Calculated properties

Formula; Symmetry; Case; Theory; Average DOS within approximately ±0.4 eV of the Fermi level [states/eV per atom]
Ta2Ti3C5; R-3m, #166; neutral C-site vacancy (next to 6 Ti), 40-site supercell; r2SCAN meta-GGA; 0.267
W4Ni9; R-3m; neutral W vacancy (16-fold site), 52-atom cell; DFT (PBEsol); 1.207
TiTaRu6; P4/mmm, #123; neutral Ru-site vacancy (next to 8 Ru, 2 Ta and 2 Ti), 32-site supercell; r2SCAN+SOC; 1.075
AgIn4Bi; Pm; -; HISS; 0.353
Pt2Se3Te; P2/m, #10; -; r2SCAN+rVV10; 0.264
Ca2ScRh7P3; I-4m2; neutral P vacancy (4-fold site), 26-atom cell; DFT (PBEsol); 0.699
HfPd2Ag; P4/mmm, #123; substitutional Sc on the Hf site, 1 of 8 replaced; HSE06 hybrid DFT; 0.266
Ba2ScPd4Sb3; P-4m2; -; HSE06 hybrid DFT; 0.427
CsCl-type ruthenium monosilicide; Pm-3m, #221; substitutional In on the Si site, 1 of 16 replaced; SOGGA; 0.163
hexagonal ditungsten trinitride; -; substitutional F on the N site (3-fold site), 1 of 24 replaced; mBEEF; 0.326
RhNi4CuAl6; Amm2, #38; neutral Ni-site vacancy (site 4 of 4), 24-site supercell; r2SCAN-L; 0.384
C49 titanium disilicide; Cmcm, #63; neutral Ti-site vacancy, 30-site supercell; revTPSS; 0.282
Hf2Zr2CN; Cmmm, #65; -; HISS; 0.353
L12 Ni3Sn; Pm-3m, #221; substitutional Pb on the Sn site, 1 of 8 replaced; BEEF-vdW; 0.955
Zr6C5; C2/m, #12; substitutional N on the C site (site 1 of 3), 1 of 15 replaced; DFT (PBEsol); 0.291
hafnium diboride; P-3m1, #164; substitutional S on the B site, 1 of 36 replaced; rev-vdW-DF2; 0.178